{"compound": "KScNb2O6", "space_group": "P4/mmm", "method": "AM05", "D(E) averaged from about 0.2 eV below to about 0.2 eV above E_F [states/eV per atom]": 0.507}
{"compound": "SbNbC2", "system": "sheet", "method": "rev-vdW-DF2", "remark": "doubtful", "E_vac − E_VBM [eV]": 6.1}